Calculated properties

beryllium zinc sulfide BeZnS2 in P3m1 / PET-OMAD-S (machine-learned potential) / volume per atom: 17 A^3/atom
Ru2CuAl in Fm-3m / DFT-PBEsol / volume per atom: 13 A^3/atom